First-principles data

cuprite (Cu2O), Cl–H complex (Cl_O–H_i), ground-state structure at each charge state q / DD-r²SCAN (remark: not checked against measurements) / acceptor level (-1/0) above Ev 1.49 eV / d(ET − EV)/dp, 0/-1 level -63 meV/GPa / pressure coefficient of EC − ε(0/-1) 84 meV/GPa